DFT results

1. SiHCl2 adsorbed on Si-terminated tetragonal MoSi2(112) precovered with 8.1 Cl per nm², 1.24 nm² cell: rev-vdW-DF2 (remark: the surface itself rearranges; the layer rearranges into a lower form than its reference; the layer has a lower arrangement that the search missed; may include a further rebuilding of the surface) minimum Si-Si bond length between adsorbate and surface 2.42 angstrom, largest Cl-Si bond length inside the adsorbate 2.07 angstrom, Si-H bond length of the adsorbed species 1.48 angstrom
2. Ni/Si-terminated NiSi(111) precovered with 1.9 (EtCp) per nm², with SiHCl2 adsorbed, lateral cell area: 1.54 nm²: rev-vdW-DF2 minimum Si-Si bond length between adsorbate and surface 2.35 angstrom, Cl-Si bond length of the adsorbed species 2.10 angstrom, Si-H bond length of the adsorbed species 1.49 angstrom